vdW-DF-cx predicts that a Ge atom occupying a Si lattice site (next to 9 Ir and 1 Ni) in Ir3NiSi2 (Pmc2_1) (substituted fraction x = 1/8) has an electronic density of states near the Fermi level (within about 0.4 eV) of 0.598 states/eV per atom.
hybrid DFT (HSE06) gives Ti5Rh3 (P63/mcm) an electronic density of states near the Fermi level (within about 0.4 eV) of 0.861 states/eV per atom.
rVV10 gives the neutral Se vacancy (site 2 of 5) in Se5TaTe3W3 (P3m1) (calculated in a cell of 48 atoms) (remark: doubtful: the cells may differ in a second way, such as a distortion that only some of them made, so their differences needn't come from the stated change) an electronic density of states near the Fermi level (within about 0.4 eV) of 0.341 states/eV per atom.
hybrid DFT (HSE06) gives the neutral Ti vacancy (site 2 of 2) in InS6Ti3 (P-3m1) (calculated in a cell of 30 atoms) an electronic density of states near the Fermi level (within about 0.4 eV) of 0.197 states/eV per atom.